Task: estimate the rev-vdW-DF2 on r²SCAN+rVV10 geometries result for the reaction Si-O + HF → Si-F + H-O of one molecule with one Si-O bond in porous carbon-doped oxide (SiCOH) with a methyl-to-silicon ratio of 2:3 (Si27C18O45H54 supercell) (representative scissile bond of 1.62 Å, attacked Si center bearing 3 O and 1 C, departing O 2-fold coordinated by Si with a bond angle of 141°) (remark: not checked against measurements; the glass is a bond-switching model).
Answer: initial-state energy (molecule next to the bond) referenced to the free gas and the bare glass -0.39 eV

Q: What does r²SCAN on r²SCAN+rVV10 geometries give for the reaction Si-O + CH3OH → Si-OCH3 + H-O of one molecule with one Si-O bond in glassy SiO2 (one bond selected for low ETS, r = 1.63 Å, CN(attacked Si) = 4 O, CN(leaving O) = 2 Si, θ(Si–O–Si) = 125°) (remark: not checked against measurements; a learned potential made the glass)?
A: The initial-state energy (molecule next to the bond) referenced to the free gas and the bare glass is 0.10 eV.

Task: estimate the r²SCAN on r²SCAN+rVV10 geometries result for the reaction Si-N + H2O → Si-OH + H-N of one molecule with one Si-N bond in amorphous SiCN:H dielectric whose H atomic fraction is 39% (represented by Si36N22C28H54) (attack on Si with 2 N and 2 C neighbours at one 1.77 Å bond selected for a low-lying transition state, the departing N having 1 H and 2 Si neighbours at 116° and 118° to the bond) (remark: not checked against measurements; the glass is a bond-switching model).
Answer: initial-state energy (molecule next to the bond) referenced to the free gas and the bare glass -0.29 eV

Task: estimate the r²SCAN+rVV10 result for the reaction Ta-O + H2O → Ta-OH + H-O of one molecule with one Ta-O bond in glassy Ta2O5 (at a typical 2.07 Å bond making Ta–O–Ta angles of 106° and 106°, target Ta bonded to 6 O, leaving O to 3 Ta) (remark: not checked against measurements; a learned potential made the glass; other bonds change too; the search is unsure in glasses with a metal).
Answer: initial-state energy (molecule next to the bond) referenced to the free gas and the bare glass 0.10 eV

Q: What does r²SCAN on r²SCAN+rVV10 geometries give for the reaction Si-N + H2 → Si-H + H-N of one molecule with one Si-N bond in glassy Si2N2O (one representative 1.69 Å bond, attacked Si coordinated by 1 O and 3 N, leaving N by 3 Si at 90° and 156° to that bond) (remark: not checked against measurements; a learned potential made the glass)?
A: The initial-state energy (molecule next to the bond) referenced to the free gas and the bare glass is 0.43 eV.

Task: estimate the rev-vdW-DF2 on r²SCAN+rVV10 geometries result for the reaction Si-C + H2 → Si-H + H-C of one molecule with one Si-C bond in SiCO glass without hydrogen (carbon content 9 at.%, represented by Si42C10O64) (for cleavage of one typical Si–C bond of length 1.89 Å, Si center bound to 3 O and 1 C, departing C bound to 4 Si, angles at C of 107°, 114° and 117° to the bond) (remark: not checked against measurements; the glass is a bond-switching model).
Answer: initial-state energy (molecule next to the bond) referenced to the free gas and the bare glass -0.15 eV

Task: estimate the PBE0-D3(BJ) on r²SCAN+rVV10 geometries result for the reaction Si-O + HF → Si-F + H-O of one molecule with one Si-O bond in phosphorus-doped oxide (PSG) with 1 P per 8 Si (Si32P4O74 cell) (one bond selected for low ETS, r = 1.63 Å, CN(attacked Si) = 4 O, CN(leaving O) = 2 Si, θ(Si–O–Si) = 127°) (remark: not checked against measurements; the glass is a bond-switching model).
Answer: initial-state energy (molecule next to the bond) referenced to the free gas and the bare glass -0.40 eV

Q: What does rev-vdW-DF2 on r²SCAN+rVV10 geometries give for the reaction Si-O + HF → Si-F + H-O of one molecule with one Si-O bond in methylated silica glass (SiCOH) with equal numbers of methyl groups and Si atoms (simulation cell Si22C22O33H66) (site selected for a low-energy activated complex, Si–O distance 1.63 Å, first shell of 3 O and 1 C for the attacked Si and 2 Si for the leaving O, Si–O–Si = 132°) (remark: not checked against measurements; the glass is a bond-switching model)?
A: The initial-state energy (molecule next to the bond) referenced to the free gas and the bare glass is -0.53 eV.

Task: estimate the rev-vdW-DF2 on r²SCAN+rVV10 geometries result for the reaction P=O + NH3 → P(NH2)-OH of one molecule with one P=O bond in borophosphosilicate glass with three B and two P to 14 Si (modelled as Si28B6P4O75) (at one 1.45 Å bond picked as typical, with the attacked P bonded to O at 1.45, O at 1.56, O at 1.57 and O at 1.58 Å, and the double bond's O to 1 P) (remark: not checked against measurements; the glass is a bond-switching model).
Answer: initial-state energy (molecule next to the bond) referenced to the free gas and the bare glass -0.34 eV

Q: What does r²SCAN on r²SCAN+rVV10 geometries give for the reaction Si-O + HF → Si-F + H-O of one molecule with one Si-O bond in glassy Si4O5N2 (for one representative 1.59 Å Si–O bond, attacked Si coordinated by 4 O, leaving O by 2 Si, Si–O–Si angle 128°) (remark: not checked against measurements; a learned potential made the glass)?
A: The initial-state energy (molecule next to the bond) referenced to the free gas and the bare glass is -0.27 eV.

Task: estimate the rev-vdW-DF2 on r²SCAN+rVV10 geometries result for the reaction Si-O + H2O → Si-OH + H-O of one molecule with one Si-O bond in amorphous SiOₓ with x = 1.75 (modelled as Si40O70) (at one 1.63 Å bond picked as typical, with the attacked Si bonded to 4 O, and the leaving O to 2 Si at an angle of 139° to the bond) (remark: not checked against measurements; the glass is a bond-switching model).
Answer: initial-state energy (molecule next to the bond) referenced to the free gas and the bare glass -0.53 eV

Task: estimate the r²SCAN+rVV10 result for the reaction Si-CH3 + HCl → Si-Cl + CH4 of one molecule with one Si-CH3 bond in non-crystalline SiC hydrogenated to 42 at.% H (cell formula Si40C44H60) (at one 1.89 Å bond picked as typical, with the attacked Si bonded to 3 C and 1 Si, and the leaving C to 3 H and 1 Si at angles of 107°, 107° and 119° to the bond) (remark: not checked against measurements; the glass is a bond-switching model).
Answer: initial-state energy (molecule next to the bond) referenced to the free gas and the bare glass -0.53 eV

Task: estimate the rev-vdW-DF2 on r²SCAN+rVV10 geometries result for the reaction Si-O + H2 → Si-H + H-O of one molecule with one Si-O bond in carbon-bridged OSG (SiCOH) with bridging CH2:O = 1:3 (model Si32C16O48H32) (at one Si–O–Si linkage of 162°, 1.62 Å breaking bond selected for a low-energy final state, target Si bonded to 4 O, leaving O to 2 Si) (remark: not checked against measurements; the glass is a bond-switching model).
Answer: initial-state energy (molecule next to the bond) referenced to the free gas and the bare glass -0.07 eV

Q: What does r²SCAN on r²SCAN+rVV10 geometries give for the reaction Si-Si + NH3 → Si-NH2 + H-Si of one molecule with one Si-Si bond in amorphous SiO_x network with stoichiometry x = 1.5 (represented by Si44O66) (at one 2.36 Å bond picked for a low product, with the attacked Si bonded to 2 O and 2 Si, and the leaving Si to 2 O and 2 Si at angles of 97°, 115° and 117° to the bond) (remark: not checked against measurements; the glass is a bond-switching model)?
A: The initial-state energy (molecule next to the bond) referenced to the free gas and the bare glass is -0.45 eV.

Task: estimate the r²SCAN+rVV10 result for the reaction B-O + H2O → B-OH + H-O of one molecule with one B-O bond in borosilicate glass with four B to 15 Si (modelled as Si30B8O72) (at one 1.37 Å bond picked as typical, with the attacked B bonded to 3 O, and the leaving O to 1 B and 1 Si at an angle of 130° to the bond) (remark: not checked against measurements; the glass is a bond-switching model; other bonds change too).
Answer: initial-state energy (molecule next to the bond) referenced to the free gas and the bare glass -0.56 eV

Task: estimate the r²SCAN on r²SCAN+rVV10 geometries result for the reaction Si-H + NH3 → Si-NH2 + H2 of one molecule with one Si-H bond in hydrogenated amorphous silicon nitride (SiN:H) with 20% H (modelled as Si44N62H26) (at one 1.48 Å bond picked for a low transition state, with the attacked Si bonded to H at 1.48, N at 1.72, N at 1.73 and N at 1.75 Å, and the leaving H to 1 Si) (remark: not checked against measurements; the glass is a bond-switching model).
Answer: initial-state energy (molecule next to the bond) referenced to the free gas and the bare glass 0.57 eV